DFT results

AlAsGa3P3 (space group Pmm2), tellurium at the phosphorus position (Te_P) (site 3 of 6), substitution level 1/12
functional: LDA
calculated largest eigenvalue gap in the neighborhood of the Fermi level: 0.649 eV
calculated energy separation between the highest filled and lowest empty states: 0.000 eV

Hg2Zn3Te5 (space group Cm), Au substituting for Hg (site 1 of 2), 1 in 6
functional: HSE06
calculated largest eigenvalue gap in the neighborhood of the Fermi level: 0.978 eV
calculated energy separation between the highest filled and lowest empty states: 0.000 eV

ordered K0.4Li0.6I (space group C2/m), zinc at the lithium position (Zn_Li) (4-fold site), substitution level 1/9
functional: HSE06
calculated largest eigenvalue gap in the neighborhood of the Fermi level: 2.505 eV
calculated energy separation between the highest filled and lowest empty states: 1.087 eV
total spin moment m_s of the cell: 1 μ_B
maximum spin magnetic moment on a single atom: 0.429 μ_B

ordered inverse spinel Mg2O4Ti, bismuth at the titanium position (Bi_Ti), substitution level 1/4
functional: r2SCAN-L
remark: doubtful: the moment doesn't fit the electron count, so bands are partly filled on this k-mesh
calculated largest eigenvalue gap in the neighborhood of the Fermi level: 1.420 eV
calculated energy separation between the highest filled and lowest empty states: 0.000 eV